Computed values

Task: estimate the DFT (r2SCAN) result for a neutral P-on-Rh antisite (site 2 of 2) in LaRh2P2 in P3221 (30-atom cell, from the pure elements).
Answer: defect formation enthalpy ΔHf 2.57 eV

Task: estimate the DFT (r2SCAN) result for a neutral Ni vacancy (site 1 of 2) in Mg5CuNi2O8 in P4/mmm (32-atom cell, from the pure elements) (remark: doubtful).
Answer: defect formation enthalpy ΔHf 1.51 eV

Q: What does MACE-MPA-0 (machine-learned potential) give for a neutral missing Ge atom (next to 1 Si and 3 Sn) in trigonal ordered Si0.5Ge0.25Sn0.25 in P3m1, trigonal (36-atom cell, chemical potentials of the pure elements)?
A: The defect formation enthalpy ΔHf is 0.88 eV.

Q: What does PET-OMat-S (machine-learned potential) give for a neutral Al interstitial in trigonal YbAl2Ge2 in P-3m1, trigonal (30-atom cell, chemical potentials of the pure elements) (remark: doubtful: it relaxed to a cell whose proportions differ from the given one's by over 8%)?
A: The defect formation enthalpy ΔHf is 1.32 eV.